DFT results

Compound	Symmetry	System	Functional	Remark	Result
Fe5Al2Si	I4/mmm	-	r2SCAN	-	density 6.32 g/cm³; energy above competing phases 85 meV/atom; cohesive energy 4.56 eV/atom; states at Fermi level 0.50 per eV per atom
hafnium nitride (Hf3N2)	Immm, orthorhombic	-	r2SCAN	-	magnetic moment 0.00 μB per atom
Cu2MnTe3	P21/m	-	r2SCAN	-	volume 24.6 Å³ per atom
MgHgZn2Se4	I-4	(102) surface	r²SCAN+rVV10	-	surface energy 0.50 J/m²
Ni40B16S	P1, triclinic	spin polarization neglected	r2SCAN	-	volume 9.1 Å³ per atom
gold tin oxide (Au2SnO3)	P2_12_12_1, orthorhombic	-	evGW0 from r²SCAN	-	least direct gap by evGW0 0.97 eV
cobalt aluminum silicide (Co2Al2Si)	P-3m1, trigonal	(0001)-oriented surface, spin polarization neglected	r2SCAN	-	work function 4.42 eV
BaPr2ZnS5	I4/mcm	neutral S vacancy, S-rich	r2SCAN	-	formation energy 3.02 eV
Sr2MgTeO6	C2/m, monoclinic	-	the study of doping limits (r²SCAN, against HSE06's band edges)	-	n-type doping limit below the conduction-band bottom 0.65 eV; p-type doping limit above the valence-band top 0.84 eV; lower doping limit 0.65 eV
Mg6GaGe2	P-62m	(10-11) surface	r2SCAN	-	surface energy 0.81 J/m²
calcium-ferrite-type CaGa2O4	Pnma, orthorhombic	-	r²SCAN+rVV10	-	formation energy -2.52 eV per atom
thulium rhodium antimonide (TmRhSb)	Pnma, orthorhombic	-	r2SCAN	4f moments left out	magnetic moment 0.00 μB per atom
lithium iron niobium oxide (Li24FeNb7O32)	R3m, rhombohedral	-	HSE06	-	calculated band gap 3.15 eV
titanium phosphide (TiP2)	Pnma, orthorhombic	(210)-oriented surface	r2SCAN	-	surface energy 1.10 J/m²
vanadium gallium carbide (V3GaC2)	P6_3/mmc, hexagonal	-	PBEsol	-	volume 10.6 Å³ per atom
HgCdOSe	Pca21	-	r2SCAN	-	bulk modulus 61 GPa
Ba4FeTaO8	Cmmm	-	r²SCAN (on a learned potential's structures, which DFT didn't relax again where its forces were small, with any size correction from that potential's own relaxations)	here with no correction for the supercell's size	migration barrier for O by vacancies along the easiest path 1.13 eV
Bi4As3Te	Pm, monoclinic	-	r²SCAN+rVV10	-	volume 29.3 Å³ per atom
IrSi64	R-3m	element: Ir	r2SCAN	-	range of the isomer shifts of ¹⁹³Ir's sites 0.00 mm/s
magnesium platinum gallium silicide (Mg4Pt2GaSi)	P-6m2, hexagonal	(0001)-oriented surface	r²SCAN+rVV10	-	surface energy 1.05 J/m²
AgPS3	C2/m, monoclinic	-	r²SCAN+rVV10	-	formation energy -0.24 eV per atom
CsPI3	P2_1/c, monoclinic	-	r²SCAN+rVV10	-	formation energy -0.71 eV per atom
calcium rhodium boride (CaRh2B2)	I4/mmm, tetragonal	-	r2SCAN	-	formation energy -0.63 eV per atom
InSiS3	P-31m	-	HSE06	-	calculated least direct gap 2.93 eV; calculated band gap with spin-orbit coupling 2.11 eV
zirconium iron phosphide (ZrFeP)	Pnma, orthorhombic	(112)-oriented surface	r²SCAN+rVV10	-	surface energy 2.06 J/m²
anatase TiO2	-	-	r²SCAN+U (on a learned potential's structures, which DFT didn't relax again where its forces were small, with any size correction from that potential's own relaxations)	-	migration barrier for O by vacancies in all three directions 1.36 eV
Ca2ZrTiSi2O10	P-1	-	HSE06	-	calculated band gap 5.08 eV
intermetallic Ca3LaPd4	Amm2, orthorhombic	-	r2SCAN	-	bulk modulus 58 GPa
potassium hafnium bromide (K2HfBr6)	Fm-3m, cubic	-	r²SCAN+rVV10	-	calculated least direct gap 3.45 eV
intermetallic TiTcGa	P-3m1, trigonal	-	r2SCAN	-	density 8.07 g/cm³; energy above competing phases 173 meV/atom; cohesive energy 5.01 eV/atom; states at Fermi level 0.87 per eV per atom
tin telluride (Sn2Te5)	C2/m, monoclinic	(112)-oriented surface	r2SCAN	-	surface energy 0.18 J/m²
perovskite GdTiO3 (100)	-	-	r2SCAN	-	adsorption energy of H by r2SCAN -0.902 eV